Calculations on the aqueous reaction HF + Si(OH)3(Si(OH)3) → SiH(OH)3 + SiF(OH)3 (in pure water, 1 M undissociated molecules, continuum solvation only) with DLPNO-CCSD(T)/CBS//B3LYP-D4 plus ωB97M-V/SMD solvation (remark: checked against only a few measurements; the continuum hydrates HF too weakly) yield a ΔrG(25 °C) of -176.5 kJ/mol. With r2SCAN+rVV10 on r2SCAN geometries, we obtain for Sb interstitial in a-SiBCN with 8% H (charge state +1, EF at midgap, averaged over the lowest-energy site of each cell) (remark: not checked against measurements; the glass is a bond-switching model; the guest binds to a flaw of the glass in some cells; the glass settled further in some cells; charge or spin leaves the guest in some cells) a heat of solution relative to bulk Sb of 1.55 eV and an insertion energy relative to an isolated Sb atom of -1.24 eV.